DFT results

formula, space group, system, method, remark, net p spin on the atom (in its PAW sphere) [electrons]
monoclinic ZrO2, P21/c, "substitutional Au impurity at the Zr site, charge -2, spin 1/2, about C1 symmetry, nucleus: O with 1 Au at 2.09 Å and 3 Zr at 2.09 to 2.24 Å, 2.09 Å from the atom with the most spin", HSE06, -, 0.061
monoclinic HfO2, P21/c, "N interstitial defect paired with a substitutional Ti impurity at the Hf site, charge 0, spin 1/2, about C1 symmetry, nucleus: O with 3 Hf at 2.05 to 2.09 Å, 3.17 Å from the atom with the most spin", HSE06, this charge is never the stable one, 0.022